First-principles data

According to r2SCAN+rVV10, RbCH4 [Pnma] has a theoretical band gap of 0.00 eV. At the r²SCAN level, tetragonal TiAg<sub>4</sub> [I4/m] shows an elastic constant (C16) of -12.2 GPa. At the r2SCAN+U+rVV10 level, tetragonal Cs<sub>2</sub>MoI<sub>5</sub>Br [I4mm] shows a quadrupole coupling size (Mo) of 2.33 MHz, a highest NQR line (Mo) of 0.700 MHz, a field gradient Vzz (Br) of 23.8 ×10²¹ V/m², a field gradient's asymmetry (Br) of 0.00, a quadrupole coupling size (Br) of 178 MHz and a highest NQR line (Br) of 88.8 MHz. At the r²SCAN level, orthorhombic IrAu<sub>2</sub>Zn<sub>8</sub> [Immm] shows a plasma frequency of 5.49 eV, a rms Fermi velocity of 8.23 ×10⁵ m/s, a resistivity times mean free path of 14.3 ×10⁻¹⁶ Ω m², a lowest plasma frequency of 4.07 eV, a highest plasma frequency of 6.31 eV and a resistivity times mean free path along best axis of 11.3 ×10⁻¹⁶ Ω m². According to r²SCAN, orthorhombic Ta<sub>6</sub>Mn<sub>5</sub>Co [Immm] has a shear modulus of 120 GPa, a Young's modulus of 310 GPa, a Poisson ratio of 0.29, a density of 13.9 g/cm³, a hydrostatic bulk modulus of 248 GPa and a universal anisotropy index of 0.22. According to r2SCAN+rVV10, monoclinic CsSrCuI<sub>4</sub> [P2<sub>1</sub>/m] has a field gradient Vzz (Cs) of -3.95 ×10²¹ V/m², a field gradient's asymmetry (Cs) of 0.27, a quadrupole coupling size (Cs) of 0.327 MHz, a highest NQR line (Cs) of 0.070 MHz, a field gradient Vzz (Sr) of -3.94 ×10²¹ V/m² and a field gradient's asymmetry (Sr) of 0.75. According to r²SCAN, orthorhombic Ca<sub>3</sub>Au<sub>4</sub>In<sub>4</sub> [Immm] has a permittivity at 633 nm (ε1) of -5.3 and a permittivity at 633 nm (ε2) of 13. At the r2SCAN with spin–orbit coupling level, CsCl-type VRu shows a spin magnetisation of 0.36 T. According to r²SCAN, tetragonal VWMo<sub>2</sub> [P4/mmm] has a mean Bader charge (V) of 0.70 e, a mean Bader charge (W) of -0.14 e and a mean Bader charge (Mo) of -0.28 e. At the r2SCAN+U level, triclinic Ni<sub>2</sub>MnSbO<sub>6</sub> [P1] shows a volume of 10.5 Å³ per atom. According to r²SCAN, orthorhombic HfMnP [Pnma] has a theoretical band gap of 0.00 eV. According to r2SCAN+rVV10, monoclinic ReSbOF<sub>9</sub> [P2<sub>1</sub>/c] has a mean Bader basin volume (Re) of 9.8 Å³, a mean Bader basin volume (Sb) of 8.4 Å³, a mean Bader basin volume (O) of 14.4 Å³ and a mean Bader basin volume (F) of 14.0 Å³. At the r²SCAN level, monoclinic KLa<sub>2</sub>OsO<sub>6</sub> [P2<sub>1</sub>/c] shows an energy above hull of 39 meV/atom, a cohesive energy of 5.96 eV/atom, a density of 6.68 g/cm³ and a formation energy with spin-orbit coupling of -2.570 eV/atom. According to r²SCAN, CaPd4Zn2 [Fmmm] has a mean Bader charge (Ca) of 1.40 e, a mean Bader charge (Pd) of -0.48 e and a mean Bader charge (Zn) of 0.25 e. At the r2SCAN+rVV10 level, monoclinic Ba<sub>6</sub>RhI<sub>3</sub>Br<sub>2</sub> [C2/m] shows a largest spin moment within a sphere of 0.24 μB. According to r2SCAN+rVV10, monoclinic Ba<sub>3</sub>Ga<sub>2</sub>Se<sub>6</sub> [C2/c] has an energy of formation of -1.68 eV per atom.